1. wurtzite zinc oxide (P63mc), Mg atom occupying a Zn lattice site paired with a vacancy on the Zn sublattice, charge 0, spin 1, about C1 symmetry, nucleus: Mg with 4 O at 1.89 to 1.98 Å, part of the defect, 3.33 Å from the atom with the most spin: HSE06 (remark: the isotropic part lacks core polarization) smallest-magnitude principal value of the ²⁵Mg hyperfine tensor 0.02 MHz, principal value of A(²⁵Mg) with the second-largest magnitude 0.15 MHz, largest-magnitude principal value of the ²⁵Mg hyperfine tensor 0.20 MHz